First-principles data

OH-terminated α-cristobalite SiO₂(101), 4.9 single SiOH/nm², reaction O-H* + ReF6 → O-ReF5* + HF (first ligand exchange), 1.63 nm² surface cell by rev-vdW-DF2//r2SCAN+rVV10 (remark: r2SCAN+rVV10 missed its lab check on barriers) -> activation barrier relative to the adsorbed state 0.68 eV, transition-state energy relative to the separated reactants 0.41 eV, reverse reaction barrier relative to the adsorbed product state 0.50 eV, ΔE‡_overall, largest rise from any state to a subsequent one, desorption step included 0.68 eV